Computed values

rev-vdW-DF2 gives Ir(C2H4)Cl2* → IrCl2* + C2H4* on Ir(111) an Ir-C bond length in the transition state (breaking bond) of 2.64 Å, a ν‡ (magnitude of the imaginary frequency, fixed slab) of 53 cm-1, a q_ads(TS), net Bader charge of -0.34 e and a ΔZPE‡ (forward) of -0.07 eV.